First-principles data

| Formula | System | Method | Remark | Result |
|---|---|---|---|---|
| vacancy on the Si site near the interface of the HfO₂/SiO₂ layers on Si(110) | 6.5 Å into the Si from interface 4, the lower (110) face of Si against SiO2, at a site bonded to 4 Si | HISS | one site in one model; a nearby site is lower; a lower state of another sort isn't counted; the same calculation in HSE06 missed its lab check | Fermi energy relative to the Si VBM at which charge states +1 and 0 are equally stable 0.36 eV; Fermi energy relative to the Si VBM at which charge states 0 and -1 are equally stable 0.91 eV; Fermi energy relative to the Si VBM at which charge states -1 and -2 are equally stable 1.25 eV |
| V_O near the SiO₂/Si(001) interface, model 3 | depth in a-SiO₂ = 0.4 Å, relative to interface 1 | r²SCAN | one site in one model; a metastable level in HSE06; the same calculation in HSE06 missed its lab check | Fermi energy relative to the Si VBM at which charge states +2 and +1 are equally stable 0.01 eV |